Computed values

## Ru6CuRhAl16 [#12]
DFT (r2SCAN) results
DOS within ~0.4 eV of EF: 0.223 states/eV per atom

## W2MoSiC4 [P3m1], P3m1 order with 20% unlike pairs
LAK results
DOS within ~0.4 eV of EF: 0.470 states/eV per atom

## Hf3Co8Au [R3m]
DFT (r2SCAN) results
DOS within ~0.4 eV of EF: 0.876 states/eV per atom
spin polarisation in the vicinity of the Fermi level: -49.51 %
maximum local spin moment: 1.630 μ_B

## Zr3NbSe8 [#187]
MS-PBEl results
DOS within ~0.4 eV of EF: 0.479 states/eV per atom

## Ti2SnPtS8 [#10]
rev-vdW-DF2 results
DOS within ~0.4 eV of EF: 0.252 states/eV per atom

## MnAu5 [Pmmn], spins ferromagnetic
r2SCAN-L results
DOS within ~0.4 eV of EF: 0.353 states/eV per atom
spin polarisation in the vicinity of the Fermi level: -27.14 %
maximum local spin moment: 4.168 μ_B

## HfSnTe4 [P-3m1], at 2 GPa
r2SCAN+rVV10 results
DOS within ~0.4 eV of EF: 0.297 states/eV per atom

## Cu3Ta13 [#38]
HISS results
DOS within ~0.4 eV of EF: 0.706 states/eV per atom